First-principles data

orthorhombic Hf₃ZrN₂ (space group Amm2)
functional: WC
near-Fermi-level density of states (DOS, window half-width ≈ 0.4 eV): 0.445 states/eV per atom

TiPt3SSe7 (space group Pm), Br substituting for Se (site 6 of 7), 14.3% Br
functional: r²SCAN+rVV10
near-Fermi-level density of states (DOS, window half-width ≈ 0.4 eV): 0.317 states/eV per atom

tetragonal Re₃MoO₁₂ (space group P4/mmm), neutral point defect Vac(O) (site 1 of 4), simulation box of 32 atoms
functional: DFT (LDA)
near-Fermi-level density of states (DOS, window half-width ≈ 0.4 eV): 0.282 states/eV per atom

tetragonal Sr₂TiNbO₆ (space group P4/mmm)
functional: DFT-PBEsol
near-Fermi-level density of states (DOS, window half-width ≈ 0.4 eV): 0.214 states/eV per atom

monoclinic Ta₄NbC₅ (space group C2/m), point defect N(C) (next to 6 Ta), 1 out of 15
functional: DFT-PBE
near-Fermi-level density of states (DOS, window half-width ≈ 0.4 eV): 0.328 states/eV per atom

trigonal NbWSSe₃ (space group P3m1)
functional: MS2
remark: doubtful
near-Fermi-level density of states (DOS, window half-width ≈ 0.4 eV): 0.407 states/eV per atom

trigonal Pt₂Ge (space group P31m), neutral point defect Vac(Pt) (11-fold site), simulation box of 27 atoms
functional: DFT-PBEsol
near-Fermi-level density of states (DOS, window half-width ≈ 0.4 eV): 0.224 states/eV per atom

monoclinic GaB₆As (space group C2), neutral point defect Vac(B) (site 3 of 12), simulation box of 32 atoms
functional: r²SCAN+rVV10
near-Fermi-level density of states (DOS, window half-width ≈ 0.4 eV): 0.105 states/eV per atom

trigonal TaNbW₂C₄ (space group P3m1)
functional: AM05
near-Fermi-level density of states (DOS, window half-width ≈ 0.4 eV): 0.347 states/eV per atom

cubic TaCo₂ (space group Fd3̄m), point defect Pt(Co), 1 out of 16
functional: r²SCAN+rVV10
near-Fermi-level density of states (DOS, window half-width ≈ 0.4 eV): 1.056 states/eV per atom
spin polarisation of the electronic states near the Fermi level: -5.75 %
largest on-site spin moment: 1.463 μ_B

monoclinic AuZnP₃ (space group C2/m)
functional: vdW-DF-C09
near-Fermi-level density of states (DOS, window half-width ≈ 0.4 eV): 0.257 states/eV per atom

Si4GeC3 (space group P-43m), neutral Si-on-C antisite, 64-atom cell
functional: DFT-PBE
near-Fermi-level density of states (DOS, window half-width ≈ 0.4 eV): 0.119 states/eV per atom

monoclinic Ga₂AsI (space group Cm)
functional: DFT (LDA)
near-Fermi-level density of states (DOS, window half-width ≈ 0.4 eV): 0.164 states/eV per atom

RuCoAl4 (space group R-3m), Ge substituting for Al (4-fold site), 25% Ge
functional: DFT-r2SCAN
near-Fermi-level density of states (DOS, window half-width ≈ 0.4 eV): 0.459 states/eV per atom

rhombohedral GaBSb₂ (space group R3m), point defect Ge(Sb) (next to 1 B and 3 Ga), doped with 25% germanium
functional: DFT-PBE
near-Fermi-level density of states (DOS, window half-width ≈ 0.4 eV): 0.182 states/eV per atom

rhombohedral GaAlPSb (space group R3m), point defect Ge(Sb) (next to 1 Al and 3 Ga), 1 out of 8
functional: DFT-PBE
near-Fermi-level density of states (DOS, window half-width ≈ 0.4 eV): 0.086 states/eV per atom

1T-platinum ditelluride, point defect I(Te), 1 out of 18
functional: PBE+D3(BJ)
near-Fermi-level density of states (DOS, window half-width ≈ 0.4 eV): 0.412 states/eV per atom

orthorhombic BaMg₁₄Ga (space group Amm2)
functional: DFT-PBEsol
near-Fermi-level density of states (DOS, window half-width ≈ 0.4 eV): 0.453 states/eV per atom

cubic Hf₃NbN₄ (space group Pm3̄m), neutral point defect Vac(N) (next to 6 Hf), simulation box of 32 atoms
functional: DFT-PBE
near-Fermi-level density of states (DOS, window half-width ≈ 0.4 eV): 0.386 states/eV per atom

NiB (space group Cmcm)
functional: DFT-r2SCAN
near-Fermi-level density of states (DOS, window half-width ≈ 0.4 eV): 0.289 states/eV per atom

hexagonal WN (tungsten mononitride) (space group P6₃mc), (101̄0) surface, film thickness 10.0 Å
functional: DFT-PBE
near-Fermi-level density of states (DOS, window half-width ≈ 0.4 eV): 0.598 states/eV per atom

trigonal Pt₂S₃Te (space group P3m1), point defect Cl(S) (site 2 of 3), 1 out of 12
functional: PBE+D3(BJ)
near-Fermi-level density of states (DOS, window half-width ≈ 0.4 eV): 0.282 states/eV per atom

Be5Zr (space group P6/mmm)
functional: AM05
near-Fermi-level density of states (DOS, window half-width ≈ 0.4 eV): 0.255 states/eV per atom

rammelsbergite (nickel diarsenide), point defect Pd(Ni), 1 out of 8
functional: DFT-PBEsol
near-Fermi-level density of states (DOS, window half-width ≈ 0.4 eV): 0.368 states/eV per atom

LiFeP (space group P4/nmm)
functional: TPSS
near-Fermi-level density of states (DOS, window half-width ≈ 0.4 eV): 0.496 states/eV per atom

monoclinic SiGe₅C₄ (space group Cm)
functional: DFT-PBE
near-Fermi-level density of states (DOS, window half-width ≈ 0.4 eV): 0.200 states/eV per atom

monoclinic TaNb₂C₃ (space group P2/m), point defect Bi(Ta), 1 out of 4
functional: DFT-PBEsol
near-Fermi-level density of states (DOS, window half-width ≈ 0.4 eV): 0.325 states/eV per atom

monoclinic W₃Ge₂Si₄ (space group C2/m), point defect Ga(Si) (next to 1 Ge, 4 Si and 5 W), doped with 6.25% gallium
functional: DFT-PBEsol
near-Fermi-level density of states (DOS, window half-width ≈ 0.4 eV): 0.196 states/eV per atom

tetragonal HfZrN₂ (space group I4₁/amd), neutral point defect Zr(Hf), simulation box of 32 atoms
functional: DFT-r2SCAN
near-Fermi-level density of states (DOS, window half-width ≈ 0.4 eV): 0.302 states/eV per atom

ZnAg3 (space group P63/mmc), Cu substituting for Zn, 25% Cu
functional: LDA (VWN)
near-Fermi-level density of states (DOS, window half-width ≈ 0.4 eV): 0.293 states/eV per atom

monoclinic PbSi₅GeC₅ (space group Cm)
functional: rSCAN
near-Fermi-level density of states (DOS, window half-width ≈ 0.4 eV): 0.087 states/eV per atom

orthorhombic NbW₂MoSe₈ (space group Pmm2), point defect Sb(Se) (next to 2 Nb and 1 W), doped with 6.25% antimony
functional: GFN1-xTB (tight binding)
remark: doubtful: the average over energy may be far from the value at the Fermi level itself, and can even change the other way
near-Fermi-level density of states (DOS, window half-width ≈ 0.4 eV): 0.342 states/eV per atom